Simulation summary

r2SCAN+U gives Fe2Mo3O12 (Pbcn) a calculated direct band gap of 2.95 eV.